First-principles data

r²SCAN run on YMnBi2 in P63/mmc, neutral Mn-site vacancy (V_Mn), manganese-rich environment finished: defect formation energy = 0.55 eV
r²SCAN+rVV10 run on dolomite-type SrSn(BO3)2 in R-3, neutral O-site vacancy (V_O), oxygen-rich environment finished: defect formation energy = 5.49 eV
r²SCAN run on NaSr15Ir8Ta8O48 in I-4, neutral O-site vacancy (V_O), oxygen-rich environment finished: defect formation energy = 4.41 eV
GGA-PBEsol run on ScTi5N3 in C2/m, neutral N vacancy, N-rich finished: defect formation energy = 4.73 eV
r²SCAN+rVV10 run on BiSiS3 in R-3, neutral Bi-site vacancy (V_Bi), bismuth-rich environment finished: defect formation energy = 1.95 eV
r²SCAN+rVV10 run on Na4AgCl6 in Cc, neutral Ag-site vacancy (V_Ag), silver-rich environment finished: defect formation energy = 2.57 eV
r²SCAN run on Al2CmN3 in Cmc21, neutral N-site vacancy (V_N), nitrogen-rich environment finished: defect formation energy = 4.46 eV
r²SCAN run on Sc2WO6 in P321, neutral O-site vacancy (V_O), oxygen-rich environment finished: defect formation energy = 6.16 eV
r²SCAN run on LuNb3O6 in P6322, neutral Nb vacancy, Nb-rich finished: defect formation energy = 3.82 eV
r²SCAN run on Y3Co2B2N3 in I4/mmm, neutral N-site vacancy (V_N), nitrogen-rich environment finished: defect formation energy = 3.40 eV
r²SCAN run on CdAl4O7 in C2/c, neutral O vacancy, O-rich finished: defect formation energy = 6.12 eV
r²SCAN+rVV10 run on Bi4MgS7 in Cm, neutral Bi vacancy, Bi-rich finished: defect formation energy = 2.79 eV
r²SCAN run on Ca2Mg3CdP4 in P-3m1, neutral Cd-site vacancy (V_Cd), cadmium-rich environment finished: defect formation energy = 2.56 eV
r²SCAN run on CeZr5N8 in Pmn21, neutral N-site vacancy (V_N), nitrogen-rich environment finished: defect formation energy = 2.18 eV
r²SCAN run on NaBeN in P63/mmc, neutral N vacancy, N-rich finished: defect formation energy = 4.36 eV
r²SCAN run on Hg2Ta2O7 pyrochlore, neutral O-site vacancy (V_O), oxygen-rich environment finished: defect formation energy = 1.94 eV
r²SCAN run on Mn5FeCr6N12 in P4/mmm, neutral N-site vacancy (V_N), nitrogen-rich environment finished: defect formation energy = 0.34 eV
r²SCAN run on ZnIn6Al2SnN10 in P1, neutral N-site vacancy (V_N), nitrogen-rich environment finished: defect formation energy = 0.76 eV
r²SCAN+rVV10 run on Ag2CdGeTeSe3 in Cm, neutral Ag-site vacancy (V_Ag), silver-rich environment finished: defect formation energy = 0.17 eV
r²SCAN run on CaHfN2 in P63/mmc, neutral N vacancy, N-rich finished: defect formation energy = 3.54 eV
r²SCAN run on Zn5Al4S11 in P1, neutral Zn-site vacancy (V_Zn), zinc-rich environment finished: defect formation energy = 3.69 eV
r²SCAN run on Li3CuMgBeAl4Se2S8 in P1, neutral Al vacancy, Al-rich finished: defect formation energy = 4.19 eV
r²SCAN run on Cu13Ta6Nb6O36 in C2/m, neutral O-site vacancy (V_O), oxygen-rich environment finished: defect formation energy = 4.30 eV
r²SCAN run on Nb2CuAl3 in R-3m, neutral Cu-site vacancy (V_Cu), copper-rich environment finished: defect formation energy = 2.07 eV
r²SCAN run on Ti8Ru13Ge7 in R3m, neutral Ti vacancy, Ti-rich finished: defect formation energy = -0.63 eV
r²SCAN+U run on Rb2CoAs2O7 in P-421m, neutral O-site vacancy (V_O), oxygen-rich environment finished: defect formation energy = 2.14 eV
r²SCAN run on K8Sr8PbSn7HBr2Cl36F in P1, neutral Sn vacancy, Sn-rich finished: defect formation energy = -0.13 eV
r²SCAN+rVV10 run on SrIn2P2 in P63/mmc, neutral In-site vacancy (V_In), indium-rich environment finished: defect formation energy = 2.94 eV
r²SCAN+rVV10 run on Ba4AgAsSe2 in P4/mmm, neutral Ag-site vacancy (V_Ag), silver-rich environment finished: defect formation energy = -0.33 eV
r²SCAN+rVV10 run on K2ZnSe2 in Ibam, neutral Zn vacancy, Zn-rich finished: defect formation energy = 3.33 eV
r²SCAN run on Be3TaN3 in P63/mmc, neutral N-site vacancy (V_N), nitrogen-rich environment finished: defect formation energy = 3.15 eV
r²SCAN+U run on Ca2W3O8 in Cm, neutral O-site vacancy (V_O), oxygen-rich environment finished: defect formation energy = 4.85 eV